Crystal & Case & Method & Remark & Result \\
\hline
a-InGaZnO (In:Ga:Zn = 3:1:1) & O atom (neighbours Ga at 1.85 Å (which has 4 O), Ga at 1.87 Å (4 O), In at 2.12 Å (5 O); 2.42 Å from the defect) at an O vacancy (charge +2; the missing O was bonded to 2 In and 1 Ga; nearest metals Ga at 2.1 Å, In at 2.2 Å, In at 2.3 Å, In at 3.2 Å and Zn at 3.3 Å), broadening = 1 eV, energy calibrated to expt. ZnO peak & r2SCAN with a full core hole & such values missed their lab check; a learned potential made the glass; includes a lasting rearrangement of the glass & O K-edge onset energy (σ = 0.25 Mb) 532.43 eV; center of mass of the O K-edge XAS spectrum between 528 and 548 eV 538.52 eV; O K-edge NEXAFS peak energy (sole peak) 535.4 eV \\
amorphous InGaZnO4 (cooled at 3 K/ps) & O atom (neighbours Ga at 1.77 Å (which has 4 O), In at 2.01 Å (5 O)), defect-free, quenched sample 7, 1 eV broadening, energy scale calibrated to ZnO's measured peak & r2SCAN with half a core hole & such values missed their lab check; a learned potential made the glass & O K-edge onset energy (σ = 0.25 Mb) 530.90 eV; center of mass of the O K-edge XAS spectrum between 528 and 548 eV 538.47 eV; energy of the 1st of 2 peaks in the oxygen K-edge X-ray absorption spectrum 534.5 eV; hν at the 2nd of 2 O K-edge absorption maxima 538.6 eV \\
a-InGaZnO (In:Ga:Zn = 1:4:1) & O atom (neighbours Zn at 1.93 Å (which has 5 O), Zn at 1.95 Å (4 O), Ga at 2.05 Å (5 O), In at 2.47 Å (4 O); 3.47 Å from the defect) at an O vacancy (charge 0; the missing O was bonded to 1 In, 1 Ga and 1 Zn; nearest metals Ga at 1.5 Å, In at 1.8 Å, Zn at 2.5 Å, Ga at 3.3 Å and Ga at 3.5 Å), broadening = 1 eV, energy calibrated to expt. ZnO peak & r2SCAN with a full core hole & such values missed their lab check; a learned potential made the glass & O K-edge onset energy (σ = 0.25 Mb) 531.88 eV; center of mass of the O K-edge XAS spectrum between 528 and 548 eV 538.49 eV; energy of the 1st of 3 peaks in the oxygen K-edge X-ray absorption spectrum 534.9 eV; hν at the 2nd of 3 O K-edge absorption maxima 538.0 eV; hν at O K-edge XAS peak 3 of 3 546.6 eV \\
a-InGaZnO (In:Ga:Zn = 2:1:3) & O atom (neighbours Zn at 1.93 Å (which has 5 O), Zn at 2.02 Å (4 O), Zn at 2.09 Å (5 O), In at 2.17 Å (6 O)), melt-quench model no. 4, without defects, 1 eV smearing, energy calibration from the experimental ZnO peak position & LAK with a full core hole on r2SCAN geometries & such values missed their lab check; a learned potential made the glass & O K-edge onset energy (σ = 0.25 Mb) 532.12 eV; center of mass of the O K-edge XAS spectrum between 528 and 548 eV 538.22 eV; energy of the 1st of 3 peaks in the oxygen K-edge X-ray absorption spectrum 535.8 eV; hν at the 2nd of 3 O K-edge absorption maxima 537.7 eV; hν at O K-edge XAS peak 3 of 3 543.4 eV \\
amorphous In-Ga-Zn oxide (In:Ga:Zn = 2:3:1) & O atom (of those within 4 Å) whose 1s level changes most at an O vacancy (charge +2) & r2SCAN with half a core hole & such values missed their lab check; a learned potential made the glass; some sites include a lasting rearrangement of the glass & average O K-edge NEXAFS onset energy (7 sites each bonded to 1 In and 2 Ga, 0.25 Mb cross-section criterion, 1 eV broadening, aligned using the experimental ZnO peak) 532.37 eV; O K-edge onset for O bonded to 1 In + 2 Ga + 1 Zn (σ = 0.25 Mb, 1 eV broadening, calibrated to expt. ZnO peak, avg. of 4 sites) 532.37 eV; center of gravity of the O K-edge absorption from 528 to 548 eV (mean of 36 sites, 1 eV broadening, energy scale calibrated to the measured ZnO peak) 538.70 eV; center of gravity of the O K-edge absorption spectrum between 528 and 548 eV (broadened by 1 eV, calibrated against the measured peak of ZnO, lowest of 36 sites) 537.96 eV; O K-edge XANES centroid energy (max. of 36 sites, range 528–548 eV, broadening 1 eV, calibrated to the expt. ZnO peak) 539.40 eV; dispersion (1 s.d.) of oxygen K-edge X-ray absorption centroids across 36 sites 0.32 eV \\
a-InGaZnO (In:Ga:Zn = 1:1:4) & O atom (neighbours Ga at 1.86 Å (which has 4 O), Zn at 1.93 Å (4 O), In at 2.13 Å (3 O); 2.64 Å from the defect) at an O vacancy (charge 0; the missing O was bonded to 1 In and 2 Zn; nearest metals Zn at 1.6 Å, Zn at 1.7 Å, In at 1.8 Å, Zn at 2.8 Å and In at 3.0 Å), broadening = 1 eV, energy calibrated to expt. ZnO peak & LAK with a full core hole on r2SCAN geometries & such values missed their lab check; a learned potential made the glass & O K-edge onset energy (σ = 0.25 Mb) 531.77 eV; center of mass of the O K-edge XAS spectrum between 528 and 548 eV 538.30 eV; energy of the 1st of 2 peaks in the oxygen K-edge X-ray absorption spectrum 535.3 eV; hν at the 2nd of 2 O K-edge absorption maxima 543.3 eV \\